DFT results

[rev-vdW-DF2] SiZrN2 (P4/mmm): D(E) averaged from about 0.2 eV below to about 0.2 eV above EF = 0.416 states/eV per atom, average electron speed at the Fermi level = 7.140 10⁵ m/s
[DFT-PBE] AgNi2Sn (Pmm2, no. 25): D(E) averaged from about 0.2 eV below to about 0.2 eV above EF = 0.592 states/eV per atom
[r2SCAN+SOC] TaWGe2Si2 (Amm2, no. 38): D(E) averaged from about 0.2 eV below to about 0.2 eV above EF = 0.232 states/eV per atom
[PBE+D3(BJ)] PtTe (R-3m): D(E) averaged from about 0.2 eV below to about 0.2 eV above EF = 0.472 states/eV per atom, average electron speed at the Fermi level = 8.422 10⁵ m/s
[rev-vdW-DF2] Ti2SSe3 (P3m1) (remark: doubtful): D(E) averaged from about 0.2 eV below to about 0.2 eV above EF = 0.281 states/eV per atom
[vdW-DF-cx] InBiNF (P3m1): D(E) averaged from about 0.2 eV below to about 0.2 eV above EF = 0.178 states/eV per atom, average electron speed at the Fermi level = 10.37 10⁵ m/s
[DFT-PBEsol] Rh3Cu3Al2 (R-3m, no. 166): D(E) averaged from about 0.2 eV below to about 0.2 eV above EF = 0.722 states/eV per atom
[GFN1-xTB (tight binding)] Ge5Si2C (P3m1), +1% biaxial strain in the (0001) plane, other dimensions held: D(E) averaged from about 0.2 eV below to about 0.2 eV above EF = 0.169 states/eV per atom, ΔE vs. the undeformed cell = 2.931 meV/atom, direction-averaged in-plane stress σip (positive for tension) = 2.124 GPa
[DFT (LDA)] WGeSi (Cm, no. 8), (001) plane strained biaxially by -1%: D(E) averaged from about 0.2 eV below to about 0.2 eV above EF = 0.200 states/eV per atom
[DFT (r2SCAN)] barium iron tantalate (P4/mmm, no. 123), uniaxial strain ∥ [110]: -4.5% (remark: not the ground state): D(E) averaged from about 0.2 eV below to about 0.2 eV above EF = 0.151 states/eV per atom, degree of spin polarisation around EF = -68.35 %, maximum site-projected spin moment = 3.914 μB, ΔE vs. the undeformed cell = 24.48 meV/atom, σ (uniaxial, tension positive) = -12.48 GPa
[DFT (LDA)] HfZrCN (R3m, no. 160): D(E) averaged from about 0.2 eV below to about 0.2 eV above EF = 0.238 states/eV per atom, average electron speed at the Fermi level = 8.541 10⁵ m/s
[DFT-PBE] NbW2CN2 (C2), +2.25% shear strain between [100] and [010]: D(E) averaged from about 0.2 eV below to about 0.2 eV above EF = 0.299 states/eV per atom
[vdW-DF-C09] vanadium(III) oxychloride, 2D sheet, under an in-plane biaxial strain of +1%: D(E) averaged from about 0.2 eV below to about 0.2 eV above EF = 0.798 states/eV per atom, degree of spin polarisation around EF = 99.99 %, maximum site-projected spin moment = 1.895 μB, ΔE vs. the undeformed cell = 1.714 meV/atom, average in-plane stress σ2D (+ tensile, − compressive) = 1.495 N/m
[DFT-PBEsol] niobium phosphide (P-6m2, no. 187): D(E) averaged from about 0.2 eV below to about 0.2 eV above EF = 0.250 states/eV per atom, average electron speed at the Fermi level = 3.210 10⁵ m/s, E − E(I41md) = 10.02 meV/atom
[RPBE] Ba2AsNbO6 (P4/mmm, no. 123): D(E) averaged from about 0.2 eV below to about 0.2 eV above EF = 0.062 states/eV per atom
[DFT-PBE] In4PBi3 (Amm2, no. 38): D(E) averaged from about 0.2 eV below to about 0.2 eV above EF = 0.432 states/eV per atom
[DFT (LDA)] Sn3Bi2 (Pn-3m, no. 224), at 0.5 gigapascals (remark: doubtful: the k-mesh, or the interpolation on it, may be too coarse): D(E) averaged from about 0.2 eV below to about 0.2 eV above EF = 0.312 states/eV per atom
[DFT (LDA)] PbGe (P63mc, no. 186): D(E) averaged from about 0.2 eV below to about 0.2 eV above EF = 0.107 states/eV per atom
[MS2] TiGeS2Se2, 2D sheet, cell parameters taken from SnGeS2Se2 (remark: doubtful): D(E) averaged from about 0.2 eV below to about 0.2 eV above EF = 0.231 states/eV per atom
[DFT (r2SCAN)] HfTaAlC (P-3m1, no. 164): D(E) averaged from about 0.2 eV below to about 0.2 eV above EF = 0.294 states/eV per atom
[DFT-PBEsol] La2RhCuSb4 (P-4m2): D(E) averaged from about 0.2 eV below to about 0.2 eV above EF = 0.597 states/eV per atom
[DFT-PBEsol] TaW (Cmmm, no. 65), uniaxial ε_[001] = -2.25%, ε⊥ = 0: D(E) averaged from about 0.2 eV below to about 0.2 eV above EF = 0.706 states/eV per atom, average electron speed at the Fermi level = 6.708 10⁵ m/s, ΔE vs. the undeformed cell = 10.46 meV/atom, σ (uniaxial, tension positive) = -9.362 GPa
[DFT (r2SCAN)] copper indium oxide (R3m, no. 160), cell parameters taken from CuGaO2: D(E) averaged from about 0.2 eV below to about 0.2 eV above EF = 0.368 states/eV per atom, average electron speed at the Fermi level = 1.970 10⁵ m/s
[AM05] V6GeSi (Pm-3), +2.4% uniaxial strain along [001]: D(E) averaged from about 0.2 eV below to about 0.2 eV above EF = 1.335 states/eV per atom, ΔE vs. the undeformed cell = 3.707 meV/atom, σ (uniaxial, tension positive) = 4.533 GPa